DFT results

[SevenNet-0 (machine-learned potential)] SiSn [Cm], ε_[010] = +1.5%, uniaxial: strain energy per atom = 0.677 meV/atom, σ_uniaxial (tensile > 0) = 0.538 GPa
[PET-OMAD-S (machine-learned potential)] PdAu3Sn [P3m1], under biaxial strain of -1.5% in the (0001) plane: strain energy per atom = 4.169 meV/atom, half-trace of the in-plane stress tensor (compression negative) = -2.271 GPa
[PET-MAD-S 1.6+D3(BJ) (machine-learned potential)] GeSi4C7 [P-6], +1.5% shear strain between [11-20] and [1-100]: strain energy per atom = 1.791 meV/atom, tangential stress = 2.739 GPa
[PET-OMat-S (machine-learned potential)] westerveldite (iron arsenide), under biaxial strain of +3% in the (001) plane: strain energy per atom = 16.96 meV/atom, half-trace of the in-plane stress tensor (compression negative) = 6.182 GPa
[optB88-vdW] silver zinc tin sulfide [I-42m], under biaxial strain of +1.5% in the (110) plane: strain energy per atom = 3.180 meV/atom, half-trace of the in-plane stress tensor (compression negative) = 1.404 GPa
[PET-OMat-S (machine-learned potential)] LiNbS3 [R-3], -1.5% uniaxial strain along [1-100]: strain energy per atom = 0.850 meV/atom, σ_uniaxial (tensile > 0) = -0.939 GPa
[GFN1-xTB (tight binding)] Co3NiSi8 [C2/m], under biaxial strain of +1.6% in the (100) plane: strain energy per atom = 4.940 meV/atom, half-trace of the in-plane stress tensor (compression negative) = 3.341 GPa
[SevenNet-0 (machine-learned potential)] SnSi5Ge6 [Pmm2], under uniaxial strain of +1.5% in the [010] direction, other dimensions fixed: strain energy per atom = 1.451 meV/atom, σ_uniaxial (tensile > 0) = 1.303 GPa
[Stillinger-Weber (force field)] WMoS2Se2, ultrathin sheet, +0.75% in-plane biaxial strain: strain energy per atom = 1.494 meV/atom, mean in-plane stress (σxx + σyy)/2 (negative in compression) = 1.047 N/m
[r²SCAN] AgCu2Ge [Pm], ε_[010] = -1.5%, uniaxial (remark: doubtful): strain energy per atom = 0.706 meV/atom
[PBEsol+D3] sodium tetrachlorobismuthate, ultrathin sheet, +2% in-plane biaxial strain: strain energy per atom = 1.224 meV/atom, mean in-plane stress (σxx + σyy)/2 (negative in compression) = 0.351 N/m
[GGA-PBE] SnSiO4 [P21], ε_[001] = -1.5%, uniaxial: strain energy per atom = 0.346 meV/atom, σ_uniaxial (tensile > 0) = -0.386 GPa
[GGA-PBE] K4ZnP2 [R-3m], under biaxial strain of +1% in the (0001) plane: strain energy per atom = 1.051 meV/atom, half-trace of the in-plane stress tensor (compression negative) = 0.461 GPa
[rigid-ion Morse (force field)] ferric oxide [R-3c], ε_[0001] = -3%, uniaxial: strain energy per atom = 6.779 meV/atom, σ_uniaxial (tensile > 0) = -7.468 GPa
[rev-vdW-DF2] W2Se3Te [P3m1], -3% uniaxial strain along [11-20]: strain energy per atom = 11.43 meV/atom, σ_uniaxial (tensile > 0) = -5.769 GPa
[GGA-PBEsol] Ag3Ni2In [P-6m2], under biaxial strain of +2% in the (0001) plane (remark: doubtful): strain energy per atom = 6.722 meV/atom
[PET-MAD-S 1.6 (machine-learned potential)] perovskite barium stannate, under biaxial strain of +1.5% in the (111) plane: strain energy per atom = 6.152 meV/atom, half-trace of the in-plane stress tensor (compression negative) = 4.581 GPa
[GGA-PBEsol] tantalum pentoxide [Pmmn], under biaxial strain of -2% in the (100) plane: strain energy per atom = 17.87 meV/atom, half-trace of the in-plane stress tensor (compression negative) = -10.21 GPa
[SevenNet-l3i5 (machine-learned potential)] Mg3Ag4In [R-3m], +0.5% biaxial strain in the (0001) plane: strain energy per atom = 0.260 meV/atom, half-trace of the in-plane stress tensor (compression negative) = 0.430 GPa
[rigid-ion Morse (force field)] ZrTi2GeO8 [Cm], under +3% shear between [100] and [010]: strain energy per atom = 1.736 meV/atom, tangential stress = 1.559 GPa
[PET-MAD-S 1.6 (machine-learned potential)] Pt3IrAl4 [R3], +2% uniaxial strain along [0001], other dimensions held: strain energy per atom = 5.012 meV/atom, σ_uniaxial (tensile > 0) = 5.395 GPa
[PET-MAD-S 1.6 (machine-learned potential)] In6SbAs2P3 [P31m], +2% biaxial strain in the (0001) plane: strain energy per atom = 8.035 meV/atom, half-trace of the in-plane stress tensor (compression negative) = 2.232 GPa
[optB88-vdW] BaSrZrTiO6 [F-43m], under biaxial strain of +2% in the (001) plane: strain energy per atom = 10.78 meV/atom, half-trace of the in-plane stress tensor (compression negative) = 6.358 GPa
[PBE+D3(BJ)] trigonal selenium, under biaxial strain of -1% in the (0001) plane (remark: doubtful: it relaxed to a cell whose proportions differ from the given one's by over 8%): strain energy per atom = 0.577 meV/atom, half-trace of the in-plane stress tensor (compression negative) = -0.330 GPa